cubic cesium lead trichloride in Pm3̄m, #221 by GGA-PBEsol -> hole eff. mass (directional harmonic avg.) 0.169 mₑ
In3Al2GaP3As3 in Cm, -2% uniaxial strain along [001] by GGA-PBE -> hole eff. mass (directional harmonic avg.) 0.162 mₑ, E_strain 2.873 meV/atom, stress along the uniaxial loading direction (positive for tension) -1.878 GPa
monoclinic GeZrO₄ in Pc, #7 by r²SCAN (remark: doubtful) -> hole eff. mass (directional harmonic avg.) 3.443 mₑ
Sn2SSe in P21/m by LDA (VWN) (remark: doubtful) -> hole eff. mass (directional harmonic avg.) 0.414 mₑ
orthorhombic Cs₃Cl₂Br in Immm, #71, ε_[100] = -1.2%, uniaxial by r²SCAN (remark: doubtful) -> hole eff. mass (directional harmonic avg.) 1.647 mₑ
monoclinic Li₂TaNbO₆ in C2, #5 by LDA (remark: doubtful) -> hole eff. mass (directional harmonic avg.) 1.406 mₑ
hexagonal InGaS₂ in P6̄m2, #187 by PBE+D3(BJ) -> hole eff. mass (directional harmonic avg.) 0.356 mₑ, shear modulus (VRH average) 18.92 GPa, VRH Young's modulus 47.43 GPa, elastic stiffness constant C11 89.74 GPa, elastic stiffness constant C12 27.02 GPa
zinc-blende aluminum antimonide, ε = +1% along [111], all other strain components zero by PBE+D3 -> hole eff. mass (directional harmonic avg.) 0.172 mₑ [measured: unstrained AlSb (zincblende, F-43m): hole mass 0.4 m_e (300 K)]
MgZn6O7 in C2/m by GGA-PBE (remark: doubtful) -> hole eff. mass (directional harmonic avg.) 0.873 mₑ
orthorhombic TaNbO₅ in Pmm2, #25, (001)-plane biaxial strain: +2%, cell clamped out of plane by GGA-PBE -> hole eff. mass (directional harmonic avg.) 2.005 mₑ, E_strain 13.17 meV/atom, mean biaxial stress (tension positive) 8.445 GPa
rhombohedral Ba₂Hf₇Se₁₆ in R3̄, #148 by GGA-PBEsol -> hole eff. mass (directional harmonic avg.) 1.014 mₑ
tetragonal CaZn₃O₄ in I4̄2m, #121 by LDA -> hole eff. mass (directional harmonic avg.) 1.083 mₑ
tetragonal YAlN₂ in P4/mmm, #123 by LAK -> hole eff. mass (directional harmonic avg.) 0.300 mₑ
NaHP2O6 in R32 by PBE+D3(BJ) (remark: doubtful) -> hole eff. mass (directional harmonic avg.) 2.224 mₑ
Hf3PtS8 in P2/m by LDA+U -> hole eff. mass (directional harmonic avg.) 0.571 mₑ
hexagonal InGaSe₂ in P6̄m2, #187, +1.6% equibiaxial strain in (0001) by r2SCAN+D3(BJ) -> hole eff. mass (directional harmonic avg.) 0.247 mₑ, E_strain 4.100 meV/atom, mean biaxial stress (tension positive) 1.507 GPa
monoclinic Hf₃Si₃N₈ in C2, #5 by GGA-PBE (remark: doubtful) -> hole eff. mass (directional harmonic avg.) 1.435 mₑ
monoclinic LiAg₃Cl₄ in C2/m, #12, +1.5% equibiaxial strain in (001) by GGA-PBEsol (remark: doubtful) -> hole eff. mass (directional harmonic avg.) 0.963 mₑ
monoclinic InBN₂ in Cm, #8 by GGA-PBEsol -> hole eff. mass (directional harmonic avg.) 0.366 mₑ
monoclinic InGaAlN₃ in Cc, #9 by vdW-DF2 -> hole eff. mass (directional harmonic avg.) 0.406 mₑ
SiGe in R3m by GGA-PBEsol -> hole eff. mass (directional harmonic avg.) 0.126 mₑ
hexagonal ScTlS₂ in P6₃/mmc, #194, -1.2% equibiaxial strain in (101̄0) by GGA-PBE -> hole eff. mass (directional harmonic avg.) 0.329 mₑ, E_strain 2.383 meV/atom, mean biaxial stress (tension positive) -1.300 GPa
monoclinic Sc₂NbSbO₈ in Cm, #8 by r2SCAN+D3(BJ) -> hole eff. mass (directional harmonic avg.) 6.303 mₑ
SnSi3C4 in Amm2 by LDA -> hole eff. mass (directional harmonic avg.) 0.463 mₑ
BaTiO3 in Amm2, +1.5% biaxial strain in the (010) plane, other dimensions held by LDA (remark: doubtful) -> hole eff. mass (directional harmonic avg.) 1.188 mₑ
Ba3HfSn2O9 in P4/mmm by GGA-PBEsol -> hole eff. mass (directional harmonic avg.) 1.269 mₑ
tetragonal Al₅GaN₆ in P4/mmm, #123 by GGA-PBEsol (remark: doubtful) -> hole eff. mass (directional harmonic avg.) 0.593 mₑ
SnSiC2 in P3m1 by RPBE+D3 -> hole eff. mass (directional harmonic avg.) 0.497 mₑ
monoclinic silver chromite in C2/m, #12, at the lattice parameters of NaCrO₂ by GGA-PBEsol -> hole eff. mass (directional harmonic avg.) 1.861 mₑ, largest on-site spin moment 2.279 μ_B
Mo2SSe3, sheet, +0.75% biaxial strain in its plane by r²SCAN (remark: doubtful) -> hole eff. mass (directional harmonic avg.) 3.154 mₑ
monoclinic CdZn₃O₄ in Cm, #8 by GGA-PBE -> hole eff. mass (directional harmonic avg.) 0.261 mₑ
monoclinic Pb₃SnTi₂O₉ in Cm, #8 by PBE+rVV10L -> hole eff. mass (directional harmonic avg.) 0.586 mₑ